Cd₂Mg₄S₅Se in R3m | vdW-DF3-opt1 | hole effective mass m_h* harmonically averaged over directions 0.592 m_e
B2 ScRu in Pm3̄m | DFT-PBEsol | highest Gamma-point phonon wavenumber of the calculated cell 265.6 1/cm | isotropic Poisson ratio (VRH) 0.335 | polycrystalline longitudinal sound velocity 5.541 km/s | shear sound speed (polycrystalline) 2.760 km/s | Debye temperature from elastic wave velocities 366.6 K
ordered Hg₀.₂₅Cd₀.₇₅S₀.₅Se₀.₅ in R3m | r2SCAN+rVV10 | electronic DOS in a window of about ±0.2 eV centered on the Fermi energy 0.216 states/eV per atom
ordered In₀.₂Ga₀.₈P₀.₂Sb₀.₈ in R3m | DFT-PBEsol | ΔH_f -0.09 eV/atom